Calculated properties

Within r2SCAN+SOC, the (101) surface of Zr4CuAs in P4/mcc (4.1 Å film) is found to have a work function φ of 3.59 eV.
The (311) facet of L12 Rh3Sc (5.8 Å thick film) was studied in r2SCAN meta-GGA, where its work function φ equals 4.00 eV.